CsF6HgK2 (P2_1/c, monoclinic) by r2SCAN -> zz component of the Cs electric-field-gradient tensor in its principal axis system -9.00 ×10²¹ V/m², cesium electric field gradient (EFG) asymmetry parameter 0.59, magnitude of the Cs quadrupole coupling constant 0.746 MHz, highest pure quadrupole resonance frequency of cesium 0.154 MHz, zz component of the K electric-field-gradient tensor in its principal axis system 2.27 ×10²¹ V/m², potassium electric field gradient (EFG) asymmetry parameter 0.71